Q: What does PBEsol give for Ag₄CuCl₅ (R3m, rhombohedral) ((0001) plane strained biaxially by +1.6%)?
A: The energy relative to the unstrained cell is 0.603 meV/atom and the mean in-plane stress, positive in tension is 0.341 GPa.

Task: estimate the rigid-ion Morse (force field) result for BaSr₂Mg₃O₆ (C2, monoclinic) (strained +4.5% in shear between [100] and [010]).
Answer: energy relative to the unstrained cell 2.241 meV/atom and shear stress 0.990 GPa

Q: What does MACE-MPA-0 (machine-learned potential) give for IrNiPd₄ (Amm2, orthorhombic) ((001) plane strained biaxially by +1.5%)?
A: The energy relative to the unstrained cell is 5.364 meV/atom and the mean in-plane stress, positive in tension is 3.863 GPa.

Task: estimate the SevenNet-0 (machine-learned potential) result for Ru₅Rh (C2/m, monoclinic) (biaxially strained by +2.4% in the (001) plane, cell otherwise fixed).
Answer: energy relative to the unstrained cell 25.73 meV/atom and mean in-plane stress, positive in tension 11.74 GPa

Q: What does rVV10 give for C8H10 (Pbca) (-4.5% biaxial strain in the (100) plane, other dimensions held)?
A: The energy relative to the unstrained cell is 3.624 meV/atom and the mean in-plane stress, positive in tension is -1.665 GPa.

Task: estimate the EAM (force field) result for L10 NiFe (P4/mmm, tetragonal) (+1.5% uniaxial strain parallel to [100]) (remark: not the ground state).
Answer: energy relative to the unstrained cell 1.498 meV/atom and uniaxial stress, positive in tension 2.908 GPa

Q: What does PET-MAD-S 1.6 (machine-learned potential) give for Sc₄Te₃Se (Cmmm, orthorhombic) (-1.2% uniaxial strain parallel to [100])?
A: The energy relative to the unstrained cell is 0.779 meV/atom and the uniaxial stress, positive in tension is -0.861 GPa.

Task: estimate the PET-OMat-S+D3(BJ) (machine-learned potential) result for Nb₂Os₃Sn₂ (R3m, rhombohedral) (-3% uniaxial strain parallel to [0001]).
Answer: energy relative to the unstrained cell 12.85 meV/atom and uniaxial stress, positive in tension -8.208 GPa

Task: estimate the r2SCAN+D3(BJ) result for ε-indium monoselenide (P6̄m2, hexagonal) (+1.2% uniaxial strain parallel to [112̄0]).
Answer: energy relative to the unstrained cell 0.756 meV/atom and uniaxial stress, positive in tension 0.690 GPa

Task: estimate the CHGNet 0.3.0 (machine-learned potential) result for Hf₂Ti₄NiSb (Pm, monoclinic) ((100) plane strained biaxially by -1.6%).
Answer: energy relative to the unstrained cell 6.382 meV/atom and mean in-plane stress, positive in tension -3.519 GPa

Q: What does vdW-DF2 give for PbSnMgTe₃ (Imm2, orthorhombic) ((100) plane strained biaxially by +1%)?
A: The energy relative to the unstrained cell is 1.265 meV/atom and the mean in-plane stress, positive in tension is 0.560 GPa.

Q: What does r2SCAN give for AgCuS (silver copper sulfide) (Cmcm, orthorhombic) ((001) plane strained biaxially by -1%)?
A: The energy relative to the unstrained cell is 1.902 meV/atom and the mean in-plane stress, positive in tension is -1.606 GPa.

Task: estimate the SevenNet-0 (machine-learned potential) result for BaSi₂ (barium disilicide) (P4₃32, cubic) ((001) plane strained biaxially by -1.5%).
Answer: energy relative to the unstrained cell 0.281 meV/atom and mean in-plane stress, positive in tension -0.181 GPa

Task: estimate the PET-OMat-S (machine-learned potential) result for Co2PtNi (P4/mmm) (-2.4% biaxial strain in the (001) plane).
Answer: energy relative to the unstrained cell 14.48 meV/atom and mean in-plane stress, positive in tension -8.502 GPa

Task: estimate the r2SCAN result for Cs₄RbCuSb₂ (R3̄m, rhombohedral) (+1% uniaxial strain parallel to [11̄00]).
Answer: energy relative to the unstrained cell 0.066 meV/atom and uniaxial stress, positive in tension 0.053 GPa

Task: estimate the PET-OMat-S+D3(BJ) (machine-learned potential) result for zinc-blende BeSe (F-43m) (-2% biaxial strain in the (111) plane).
Answer: energy relative to the unstrained cell 8.498 meV/atom and mean in-plane stress, positive in tension -4.226 GPa